DFT results

| Crystal | System | Theory | Remark | Result |
|---|---|---|---|---|
| co-substituted B/Sc pair on two Ga sites at the 180° ferroelectric domain wall parallel to (10-10) in wurtzite GaN | zigzag inversion domain boundary IDB*, charge state 0, defect at fractional coordinates (0.333, 0.667, 0) and (-0.333, 0.333, -0.5) of the non-polar parent cell, one defect per 99 Å² of wall | HSE06 on r²SCAN+rVV10 geometries | not checked against measurements | domain-wall binding energy of the defect (positive = bound) 0.200 eV; magnitude of ΔE between the domains on either side of the wall 0.076 eV |
| H-terminated Si(100)-(2×1), one H per surface dimer atom | reaction Si-H* + MoOF4 → Si-F* + MoHOF3, 1.18 nm² of surface per supercell | rev-vdW-DF2//r²SCAN+rVV10 | r2SCAN+rVV10 missed its lab check on barriers; an electron probably moves on adsorption | reaction barrier from the adsorbed state 0.81 eV |
| RhCl₃ + H₂ → RhH₂Cl₃ (gas phase, oxidative addition) | - | ωB97M-V//ωB97X-D3(BJ) | - | Eckart transmission coefficient for the highest-energy transition state at 100 °C 1; Eckart transmission coefficient for the highest-energy transition state at 200 °C 1; Eckart transmission coefficient for the highest-energy transition state at 300 °C 1; Eckart transmission coefficient for the highest-energy transition state at 400 °C 1 |
| hydrogenated amorphous silicon carbon nitride (SiCN:H) with 39 at.% H (model composition Si₃₆N₂₂C₂₈H₅₄) | reaction Si-H + HCl → Si-Cl + H2 of one molecule with one Si-H bond, at the bond giving the lowest saddle point located | rev-vdW-DF2 on r²SCAN+rVV10 geometries | barely checked against measurements; the glass is a bond-switching model; probably about 0.2 eV too low, to judge by coupled cluster on molecules | activation energy Ea from the lowest-energy pre-reaction state at the bond 0.15 eV |
| single W adatom on the W_0.75Mg_0.25 surface alloy on W(110) (alloyed in the top layer only) | - | RPBE | the same calculation in r2SCAN+rVV10 missed its lab check on metal adatoms; the added element's arrangement is assumed | adatom binding energy relative to the free atom (negative = bound) -6.659 eV |
| Ru (0001), bare | reaction Hf(NMe2)4 → Hf(NMe2)3* + NMe2* (Hf(NMe2)4 = tetrakis(dimethylamido)hafnium) at a full inhibitor layer of ethanol (bound by EtOH → C2H5O* + ½ H2; 5.7 per nm²), less one molecule per cell,, A = 1.57 nm², P = 10 Pa | transition-state theory on optB88-vdW//r²SCAN+rVV10 | not checked against measurements; a product has no bond to the surface, and might desorb; an unconfirmed saddle; the inhibitors move aside, over an unknown barrier; the product can fall back, so it assumes a further step that takes 1 s; with estimated vibrations | log10 of the net rate per site in s⁻¹ at 150 °C, ignoring competing reactions -13.1; log10 of the net rate per site in s⁻¹ at 250 °C, ignoring competing reactions -11.9; log10 of the net rate per site in s⁻¹ at 350 °C, ignoring competing reactions -12.2 |
| Co (0001), bare | reaction Ru(EtCp)2 → Ru(EtCp)* + EtCp* (Ru(EtCp)2 = bis(ethylcyclopentadienyl)ruthenium) at a full inhibitor layer of butanethiol (bound by BuSH → C4H9S* + ½ H2; 6.1 per nm²), less one molecule per cell,, A = 1.47 nm², P = 10 Pa | transition-state theory on rev-vdW-DF2//r²SCAN+rVV10 | not checked against measurements; a structure isn't fully relaxed; a surface atom is drawn up, over an unknown barrier; an inhibitor lifts off the surface, over an unknown barrier; from a constrained structure, not a true saddle; includes a rearrangement of the surface; the inhibitors move aside, over an unknown barrier; with estimated vibrations | log10 of the first-order rate constant for reaction of the adsorbed species, in s⁻¹, at 250 °C -37.0 |
| 4H-CSi | Hᵢ, 4H polytype, charge 0, spin 1/2, about C3v symmetry, nucleus: Si with 4 C at 1.88 to 1.89 Å, 2.48 Å from the atom with the most spin, mean of 3 alike | r²SCAN on HSE06 geometries | this charge is never the stable one | spin density integrated over the atom's Voronoi cell 0.004 electrons |
| gas-phase dissociative ionization e⁻ + AlMe2(AsH3) → AlMe(AsH3) + CH3⁺ + 2 e⁻ | - | PBE0-D3(BJ)//ωB97X-D3(BJ) | not checked against measurements | 0 K thermochemical limit for the reaction 12.20 eV |
| amorphous InGaZnO4 of low density (5.53 g/cm³) | O atom (neighbours Ga at 1.81 Å (which has 5 O), Zn at 2.00 Å (5 O), In at 2.06 Å (6 O), Zn at 2.45 Å (5 O); 2.5 Å from the defect) at interstitial H (charge -1; as H on metal; nearest metals Zn at 1.7 Å, Ga at 1.8 Å, Zn at 2.2 Å, Ga at 2.9 Å and Ga at 3.1 Å) | HSE06 ΔSCF on r²SCAN geometries | not checked against measurements; a learned potential made the glass; usually not the lowest form at this charge; without the cell's charged background, about 0.2 eV higher per unit of positive charge | O 1s chemical shift in binding energy, referenced to the average of all O sites in the defect-free film -0.55 eV |
| gaseous SnMeBr | name: bromo(methyl)tin | binary-encounter-Bethe (BEB) theory on Hartree-Fock orbitals with an ωB97M-V threshold | not checked against measurements | maximum total electron ionization cross section σ_max 11.6 Å²; electron ionization (EI) cross-section peak energy 58 eV |
| a-InGaO (In:Ga = 2:1) | O atom (bonded to 1 In and 2 Ga at 1.84 to 2.10 Å), undefected host, quenched structure no. 1 | r²SCAN with semicore states | such values missed their lab check; a learned potential made the glass | C_Q(¹⁷O) 4.34 MHz |